Calculated properties

Task: estimate the r2SCAN+D3(BJ)-ATM result for Mg2CdZn2Se5 [R3m].
Answer: ΔHf -1.05 eV/atom

Q: What does HISS give for a Hf atom occupying a Ta lattice site (Hf_Ta) (12-fold site) in Ta3B2 [P4/mbm] (1 in 24) (remark: doubtful: the average over energy may be far from the value at the Fermi level itself, and can even change the other way)?
A: The DOS within ~0.4 eV of EF is 0.222 states/eV per atom.

Q: What does DFT (r2SCAN) give for a Cl atom occupying a S lattice site (Cl_S) in Cu2ZnSnSSe3 [P1] (1 in 4)?
A: The ΔE_sub is 0.44 eV.

Q: What does MS-PBEl give for a neutral Sn self-interstitial (Sn_i) in Sn2Pt2S3Se5 [P3m1] (48-atom cell, from the pure elements) (remark: doubtful: it includes the strain energy of another functional's geometry)?
A: The E_form is 1.20 eV.

Q: What does hybrid DFT (HSE06) give for Ca2LaZn2Ga2 [R-3m]?
A: The DOS within ~0.2 eV of EF is 0.379 states/eV per atom.

Task: estimate the DFT (r2SCAN) result for a Sn atom occupying an Al lattice site (Sn_Al) in YMnAlS4 [Imma] (1 in 4) (remark: not the ground state).
Answer: a 7.517 Å, unit-cell parameter b 7.656 Å, c lattice constant 10.69 Å, ⟨d⟩ from the doped site to its 4 NNs 2.540 Å and change in average atomic volume 2.794 %

Task: estimate the DFT (r2SCAN) result for CrPt12Sn3 [P4/mmm].
Answer: DOS within ~0.4 eV of EF 0.641 states/eV per atom, spin polarisation near the Fermi level 34.72 % and largest atomic spin magnetic moment 3.321 μ_B

Task: estimate the DFT (r2SCAN) result for the (100) surface of TiMo2Ga2 [P4/mbm] (10.0 Å film).
Answer: workfunction 4.29 eV

Q: What does r2SCAN+D3(BJ) give for a two-dimensional crystal of Li2RuBr6 [P-31m] (2 layers) (remark: doubtful: the run may have ended in a false, metastable or unconverged electronic or spin state)?
A: The DOS within ~0.2 eV of EF is 0.485 states/eV per atom.

Q: What does DFT (r2SCAN) give for a neutral Li interstitial (Li_i) in CaFeGaO4 [Cmcm] (28-atom cell)?
A: The largest displacement magnitude among host-lattice atoms is 0.342 Å.

Task: estimate the OFR2 result for Eu substituting for La in La2NiO4 [Cmce] (25% Eu).
Answer: DOS within ~0.4 eV of EF 0.616 states/eV per atom, spin polarisation near the Fermi level 81.46 %, total spin moment per cell 9.927 μ_B and largest atomic spin magnetic moment 6.165 μ_B

Q: What does HISS give for a (0 1 0)-oriented BaMgO2 surface [Pnma] (6.9 Å film) (remark: doubtful: it includes the strain energy of another functional's geometry)?
A: The surface energy is 0.82 J/m2.

Q: What does SevenNet-0 (machine-learned potential) give for neutral Al on the Ga site (Al_Ga) (site 1 of 2) in Ga2AlP3 [Cc] (48-atom cell, from the pure elements)?
A: The E_form is -0.46 eV.

Task: estimate the TASK result for a (1 0 0)-oriented ordered Ga0.2Al0.8N surface [I-4] (3.5 Å film).
Answer: ionization energy 5.43 eV

Task: estimate the optB88-vdW result for Pu2SbP [P4/mmm] (remark: doubtful: it includes the strain energy of another functional's geometry).
Answer: mixing energy relative to PuSb and PuP in the Fm-3m structure 133.0 meV per atom

Task: estimate the hybrid DFT (HSE06) result for the (101) surface of Ba2La4Sb3O2 [I4/mmm] (14.5 Å film) (remark: doubtful: it includes the strain energy of another functional's geometry).
Answer: surface energy 0.72 J/m2

Task: estimate the PET-OMAD-S+D3(BJ) (machine-learned potential) result for AlB2P2As [I-4m2].
Answer: min. optical phonon freq. at Γ (imag. as negative) 138.6 cm⁻¹

Q: What does hybrid DFT (HSE06) give for a (1 0 0)-oriented YTi2Al4 surface [I4/mmm] (6.8 Å film)?
A: The workfunction is 4.44 eV.

Q: What does r2SCAN+SOC give for Hg substituting for In (3-fold site) in IrIn3 [Cmcm] (1 in 18)?
A: The DOS within ~0.4 eV of EF is 0.374 states/eV per atom.

Q: What does DFT (PBEsol) give for Mn2AuN [R-3m]?
A: The cell volume per atom is 11.4 A^3/atom.

Task: estimate the optPBE-vdW result for Ti3ZnN [P63/mmc].
Answer: DOS within ~0.4 eV of EF 0.520 states/eV per atom

Q: What does r2SCAN+SOC give for an As atom occupying a S lattice site (As_S) in Cu2GeS2Te [Imm2] (1 in 10) (remark: doubtful: it includes the strain energy of another functional's geometry)?
A: The ΔE_sub is 1.21 eV.

Task: estimate the DFT (PBEsol) result for a S atom occupying a P lattice site (S_P) (4-fold site) in SrRh4P3 [P4/mmm] (1 in 12).
Answer: ΔE_sub 0.36 eV

Q: What does DFT (r2SCAN) give for a (0 1 0)-oriented Sr3In4Al2 surface [C2/m] (9.7 Å film)?
A: The workfunction is 3.64 eV.

Task: estimate the DFT (r2SCAN) result for a (0 0 1)-oriented NiAl12 surface [Im-3] (7.5 Å film).
Answer: surface energy 1.00 J/m2

Q: What does hybrid DFT (HSE06) give for an As atom occupying a Mg lattice site (As_Mg) in Mg2SiO4 [I41/amd] (1 in 8)?
A: The computed ε(lowest unoccupied) − ε(highest occupied) is 1.704 eV, the total spin moment per cell is 1 μ_B and the largest atomic spin magnetic moment is 0.345 μ_B.

Task: estimate the DFT (r2SCAN) result for TaNb2Mo3 [Cmmm].
Answer: DOS within ~0.4 eV of EF 0.741 states/eV per atom

Q: What does DFT (r2SCAN) give for the (010) surface of TaVWSi6 [Fmm2] (15.8 Å film)?
A: The workfunction is 4.30 eV.

Q: What does r2SCAN+rVV10 give for an Al atom occupying a Fe lattice site (Al_Fe) in Nb2Fe3Co [P63/mmc] (1 in 18)?
A: The DOS within ~0.4 eV of EF is 0.972 states/eV per atom, the spin polarisation near the Fermi level is 12.74 %, the total spin moment per cell is 50.8 μ_B and the largest atomic spin magnetic moment is 2.666 μ_B.

Task: estimate the DFT (PBEsol) result for SrLaVO4 [Cmcm].
Answer: cell volume per atom 13.1 A^3/atom

Q: What does DFT (r2SCAN) give for the (010) surface of In4NP2As [Cm] (4.0 Å film)?
A: The electron affinity (EA) is 3.64 eV.

Q: What does MS0 give for Co4Ni [I4/m]?
A: The DOS within ~0.2 eV of EF is 0.650 states/eV per atom, the spin polarisation near the Fermi level is -54.95 % and the largest atomic spin magnetic moment is 1.756 μ_B.